Simulation summary

At the HSE level, Fe on Al's site in wurtzite AlN (space group P63mc) (charge 0, spin 5/2, about C3v symmetry, nucleus: Al with 4 N at 1.88 to 1.90 Å, 3.12 Å from the atom with the most spin, mean of 9 alike) (remark: the isotropic part lacks core polarization) shows a principal ²⁷Al hyperfine coupling of smallest magnitude of 1.91 MHz, an intermediate-magnitude principal value of the ²⁷Al hyperfine tensor of 2.27 MHz and a largest-magnitude principal value of the ²⁷Al hyperfine tensor of 4.21 MHz.